First-principles data

| Crystal | Space group | Theory | Remark | ΔE_mix vs. C2/m YScAlN3 and C2/m InScAlN3 [meV atom⁻¹] |
|---|---|---|---|---|
| YInSc2Al2N6 | Cm | LDA | doubtful: it includes the strain energy of another functional's geometry | -1.841 |